First-principles data

InF$_3$(01$\bar{1}$2), reaction In* + 3 F* + CO(g) → In vacancy + InF3(CO)(g) at a top In atom (originally bonded to 6 F), in-plane supercell area: 1.17 nm2 by rev-vdW-DF2//r²SCAN+rVV10 (remark: not checked against measurements) → overall reaction energy per atom removed 3.85 eV
a-HfF$_4$, reaction Hf* + 4 F* + 3 HCOOH(g) → Hf vacancy + HfF(HCOO)3(g) + 3 HF(g) at a top Hf atom (originally bonded to 6 F), in-plane supercell area: 1.39 nm2 by rev-vdW-DF2//r²SCAN+rVV10 (remark: r2SCAN+rVV10 missed its lab check on which materials etch; one site of one small amorphous model) → overall reaction energy per atom removed 2.85 eV
Al$_2$O$_3$(s) (R-3c), etch reaction 1/2 Al2O3(s) + 3 HCl(g) + 2 pyridine(g) → AlCl3(py)2(g) + 1.5 H2O(g) (py = pyridine) by RPBE//r²SCAN+rVV10 (remark: only r2SCAN+rVV10 has a lab check's verdict) → overall reaction energy per atom removed -1.06 eV
LaF$_3$(s) (P-3c1), etch reaction LaF3(s) + 2 H2(g) → LaH2F(g) + 2 HF(g) by ωB97M-V//r²SCAN+rVV10 (remark: only r2SCAN+rVV10 has a lab check's verdict) → overall reaction energy per atom removed 9.59 eV